DFT results

compound & symmetry & theory & result \\
\hline
Ba$_{3}$LaIrO$_{6}$ & R-3c, rhombohedral & r2SCAN & rms atomic displacement of barium per Cartesian direction at 0 K 0.036 Å; rms atomic displacement of lanthanum per Cartesian direction at 0 K 0.032 Å; rms atomic displacement of iridium per Cartesian direction at 0 K 0.027 Å; rms atomic displacement of oxygen per Cartesian direction at 0 K 0.060 Å \\
spinel Lu$_{2}$MnS$_{4}$ & - & r2SCAN & rms atomic displacement of lutetium per Cartesian direction at 0 K 0.035 Å; rms atomic displacement of manganese per Cartesian direction at 0 K 0.048 Å; rms atomic displacement of sulfur per Cartesian direction at 0 K 0.051 Å \\
CaY$_{2}$Te$_{4}$ & P2/m, monoclinic & r2SCAN+rVV10 & rms atomic displacement of calcium per Cartesian direction at 0 K 0.054 Å; rms atomic displacement of yttrium per Cartesian direction at 0 K 0.042 Å; rms atomic displacement of tellurium per Cartesian direction at 0 K 0.040 Å \\
Lu$_{2}$GeO$_{5}$ & C2/c, monoclinic & r2SCAN & rms atomic displacement of lutetium per Cartesian direction at 0 K 0.030 Å; rms atomic displacement of germanium per Cartesian direction at 0 K 0.034 Å; rms atomic displacement of oxygen per Cartesian direction at 0 K 0.058 Å \\